Simulation summary

formula	symmetry	system	method	remark	result
clean monoclinic HfO2(001)	-	ordered monolayer of the thiol C12H10S (R-SH → RS* + H*, R = biphenyl-4-yl, H* on a surface anion), packing density 2.53 molecules/nm², 2 per supercell	rev-vdW-DF2	this kind of calculation missed its lab check; such changes were mostly too negative; includes a rearrangement of the surface	change in work function on coating (the step in the vacuum level, with no band bending) -0.58 eV
amorphous HfF4	-	reaction Hf* + 4 F* + 4 Hhfac(g) → Hf vacancy + Hf(hfac)4(g) + 4 HF(g) at a top Hf atom (originally bonded to 6 F), 1.39 nm² cell	HSE06-D3(BJ)//r2SCAN+rVV10	r2SCAN+rVV10 missed its lab check on which materials etch; one site of one small amorphous model	overall reaction energy per atom removed 2.20 eV
amorphous Si3N4 surface with 4.3 NH2 nm⁻² and 4.3 NH nm⁻²	-	reaction [C2H3O2]* + Ru(chd)(CO)3 → [C2H3O2]Ru(chd)(CO)2* + CO (Ru(chd)(CO)3 = tricarbonyl(1,3-cyclohexadiene)ruthenium) at a full inhibitor layer of acetic acid (bound by AcOH + NH2* → C2H3O2* + NH3; 4.3 per nm²), less one molecule per cell,, 1.16 nm² supercell	r2SCAN+rVV10	not checked against measurements; from a constrained structure, not a true saddle; its edge-sharing tetrahedra may be unusually reactive; one patch of a glass that a learned potential made; the slab has a lower form	transition-state energy (relative to the separated reactants) 1.12 eV; activation barrier (from the adsorbed state) 1.92 eV
capture of a free electron by vapor-phase CF3CHO with dissociation to CF3⁻ + HCO	-	parent molecule: trifluoroacetaldehyde	B2GP-PLYP-D3(BJ)//ωB97X-D3(BJ)	not checked against measurements	thermochemical threshold energy at 0 K 1.73 eV
borophosphosilicate glass with three B and two P to 14 Si (modelled as Si28B6P4O75)	-	reaction P-O + H2 → P-H + H-O of one molecule with one P-O bond, mean over 3 typical bonds	r2SCAN on r2SCAN+rVV10 geometries	the same calculation in r2SCAN+rVV10 missed its lab check on reaction energies; the glass is a bond-switching model	reaction energy (from the free gas and the empty glass, negative if favourable) 0.49 eV
O vacancy with added N near the amorphous HfO2/amorphous In2O3 interface	-	at a depth of 1.0 Å in amorphous HfO2 from interface 1	HISS	one site in one model; a lower structure may be missing; includes a wider rearrangement of the stack; not checked against measurements	binding energy (positive if bound) relative to a free N atom (charge +2 before and after) 3.04 eV; binding energy (positive if bound) relative to a free N atom (Fermi level at the VBM of amorphous In2O3) 6.95 eV; binding energy (positive if bound) relative to a free N atom (Fermi level at mid-gap of amorphous In2O3) 3.99 eV
orthorhombic LuPtAl	Pnma	r2SCAN-relaxed structure, b < a < c	LAK + Boltzmann transport with a constant relaxation time	the same calculation in r2SCAN missed its lab check on Hall coefficients for a constant mean free path; the mean Hall coefficient's sign depends on the scattering that is assumed	ordinary weak-field Hall coefficient at 295 K (negative if electron-like) (field along a) 3.97 ×10⁻¹⁰ m³/C; ordinary weak-field Hall coefficient at 295 K (negative if electron-like) (field along b) 3.14 ×10⁻¹⁰ m³/C; ordinary weak-field Hall coefficient at 295 K (negative if electron-like) (field along c) 3.41 ×10⁻¹⁰ m³/C; ordinary weak-field Hall coefficient at 295 K (negative if electron-like) (averaged over directions) 3.51 ×10⁻¹⁰ m³/C
gaseous AlC4Cl2H10N in the saturated vapor over solid Al2(NHtBu)2Cl4	-	molecular solid in P21/c, primitive cell of 2 formula units, assumed to pack like the corresponding gallium compound	PBE0-D4//rev-vdW-DF2	the same calculation in rev-vdW-DF2 missed its lab check on differences between like compounds; melting and decomposition are ignored; this method overstates metal-organics' vapor pressures, on average over tenfold; a very soft mode may overstate the entropy and pressure	mole fraction (at the temperature where the vapor pressure is 1 Torr) 1.9e-14
gaseous V(NCO)4	-	-	PBE0-D3(BJ)	-	V-N distance (centre to ligand) 1.822 Å; intrinsic atomic orbital charge on the central V 1.47 e; Bader charge on the central V 2.16 e
gaseous TiF(OH)3	-	name: fluorotrihydroxotitanium	PBE0-D3(BJ)//ωB97X-D3(BJ)	not checked against measurements	vertical ionization energy 11.68 eV; adiabatic ionization energy 10.76 eV; adiabatic electron affinity 0.56 eV; anion vertical detachment energy 1.47 eV
amorphous InGaZnO4 (cooled at 270 K/ps)	-	O atom (bonded to 2 In and 2 Zn at 1.94 to 2.20 Å), defect-free, quenched sample 4	r2SCAN meta-GGA	such values missed their lab check; a learned potential made the glass; the sign means little, as η is near 1	quadrupole coupling C_Q of ¹⁷O -2.61 MHz; field-gradient asymmetry η 0.97
reaction IrO(cod)* → Ir(cod)* + O* on Ir(111)	-	cod: 1,5-cyclooctadiene	rev-vdW-DF2	-	Ir-O distance in the transition state (breaking bond) 2.33 Å; magnitude of the transition state's imaginary frequency (rigid slab) 49 cm-1; net Bader charge on the adsorbate in the transition state -0.29 e; zero-point correction to the forward barrier -0.04 eV
first transition state in the aqueous cleavage of the Ti-O bond of Ti(OH)3-OTi(OH)3 (a cluster model of TiO2) by HO2⁻ (keeping its O-O bond)	-	3 further explicit waters, etchant at 1 mol/L, a path on which the metal first binds the new group; at this point: Ti-O forms	B3LYP-D4/C-PCM	-	Ti-O distance (bond to the leaving group) 1.891 Å; magnitude of the imaginary frequency 79 cm-1; Ti-O distance (forming bond) 2.981 Å; angle between the forming bond and the bond to the leaving group 74 degrees
monoclinic ZrO2	P21/c	H–Al complex (H(i)–Al(Zr)), charge 0, C1 symmetry, local vibrational mode: the 2nd highest of 2, a bend or wag of H across its bond to O	r2SCAN meta-GGA	-	share of the mode's kinetic energy (on the defect's H) 0.93; share of the mode's kinetic energy (on an O 0.97 Å from the defect's H) 0.02; share of the mode's kinetic energy (on the defect's Al) 0.02
wurtzite-structure AlN with 6.25% cation-site occupancy by germanium and 2.08% charge-compensating metal-site vacancies	-	stress-free, one Al44Ge3N48 SQS, homogeneous ferroelectric reversal along the path through the layered-hexagonal nonpolar reference	r2SCAN meta-GGA	not checked against measurements	switching barrier 235.7 meV per formula unit; energy of the reversed state relative to the start, with the dopants left in place 1.8 meV per formula unit; spontaneous polarization (half the charge switched along c) 134.5 μC/cm²
Si(100)-(2×1), with one H on each dimer atom, carrying the product of Mo(CO)6 → Mo(CO)5* + CO	-	H2 adsorbed, 1.18 nm² supercell	transition-state theory on optB88-vdW//r2SCAN+rVV10	not checked against measurements	Arrhenius activation energy of molecular desorption (250 °C) 0.01 eV; log10 of the rate constant of molecular desorption in s⁻¹ (150 °C) 11.9; log10 of the rate constant of molecular desorption in s⁻¹ (250 °C) 12.0; log10 of the rate constant of molecular desorption in s⁻¹ (350 °C) 12.0; log10 of the rate constant of molecular desorption in s⁻¹ (450 °C) 12.0